When one Al atom on free-standing monolayer h-BN with a 21.8° tilt boundary of pentagons and heptagons, with N-N bonds is calculated with rev-vdW-DF2 on r²SCAN+rVV10 geometries (remark: the same calculation in r2SCAN+rVV10 missed its lab check; the highest hop lies on one face, not in the crossing), the transition-state energy relative to the isolated atom, for passage through the sheet is -0.04 eV and the ΔE$_{TS}$ for passing through the sheet (ref. adatom on pristine sheet) is 0.28 eV.